bixbyite In$_2$O$_3$ in Ia$\bar{3}$, complex of fluorine replacing oxygen and magnesium replacing indium, charge +1, spin 1/2, on the In site with 6 O at a mean 2.18 Å, about C1 symmetry, nucleus: In with 6 O at 2.14 to 2.19 Å, 2.19 Å from the atom with the most spin; HSE06 (remark: the isotropic part lacks core polarization); ¹¹⁵In HFC tensor principal value closest to zero: -122 MHz; indium-115 hyperfine tensor eigenvalue with the second-largest absolute value: -124 MHz; largest-magnitude principal value of the ¹¹⁵In hyperfine tensor: -133 MHz
InGaZnO4 in P2/m, Mn on Ga's site, Ga and Zn ordered in rows, charge 0, spin 2, about Cs symmetry, nucleus: In with 6 O at 2.14 to 2.25 Å, 3.63 Å from the atom with the most spin, mean of 2 alike; HSE06 (remark: the isotropic part lacks core polarization); ¹¹⁵In HFC tensor principal value closest to zero: 8.74 MHz; indium-115 hyperfine tensor eigenvalue with the second-largest absolute value: 8.77 MHz; largest-magnitude principal value of the ¹¹⁵In hyperfine tensor: 11.0 MHz